r2SCAN, against HSE06's band edges gives interstitial C in Hf3ZrO8 in P-1 a donor CTL below the CB minimum of 2.10 eV and an ionisation energy of the defect's deepest level with respect to the closer band edge of 2.18 eV.
band alignment (HSE06, as a correction to r2SCAN+rVV10) gives a Bi2Te3(100) slab in Pnma, orthorhombic a height of the HSE06 conduction band edge above the water reduction level at pH 7 of -0.08 eV, a depth of the valence band edge below the water oxidation level at pH 7 with the HSE06 hybrid functional of -0.45 eV and a lower of the HER and OER driving forces at pH 7 for the most stable facet (HSE06) of -0.45 eV.